* La$_2$IrAu (P2$_1$/m): r²SCAN decomposition energy (negative if stable) -36 meV per atom, total density of states (TDOS) at E$_F$ 0.70 per eV per atom